{"compound": "interstitial O near the interface of monoclinic HfO2(001) on amorphous SiO2", "system": "2.1 Å into the monoclinic HfO2 from interface 1, bonded to 1 O at charge +2, bonded to 1 Hf + 2 Si at charge -2, Fermi level at the VBM of monoclinic HfO2, against O2 molecules", "method": "HISS", "remark": "one site in one model; includes a wider rearrangement of the stack; the defect moves or rebonds away from this site; not converged with the cell's size; not checked against measurements", "formation energy for a defect charge of 0 [eV]": 0.68, "formation energy for a defect charge of -2 [eV]": 6.39}